Calculated properties

an O vacancy with added N near the interface of amorphous SiO2 on amorphous InGaZnO4 (model 2) (6.6 Å into the amorphous InGaZnO4 from interface 1) was studied in HSE06 (remark: one site in one model; shallow levels aren't counted; includes a wider rearrangement of the stack), where its stable charge with the Fermi level at the VBM of amorphous InGaZnO4 equals 4 e and its stable charge with the Fermi level at the CBM of amorphous InGaZnO4 equals -1 e.